Computed values

gallium arsenide, complex of an As antisite on the Ga site and a substitutional Sn impurity at the Ga site (AsGa–SnGa), charge 0, spin 1/2, about Cs symmetry, nucleus: As with 4 Ga at 2.44 to 2.45 Å, 5.56 Å from the atom with the most spin / r2SCAN on HSE06 geometries (remark: the isotropic part lacks core polarization; in a test radical the isotropic part was over 25% off the all-electron value) / isotropic ⁷⁵As hyperfine coupling a 53.0 MHz / axial ⁷⁵As hyperfine coupling b (A∥ = a + 2b) 4.24 MHz